HSE06 predicts that a lithium dopant on a zirconium site in baddeleyite (ZrO2) (-2 charge state, S = 1/2, symmetry close to C1) (remark: this charge is never the stable one) has a N↑ − N↓ summed over all Li atoms of 0.00 electrons, a N↑ − N↓ summed over all O atoms of 1.03 electrons and a N↑ − N↓ summed over all Zr atoms of -0.03 electrons.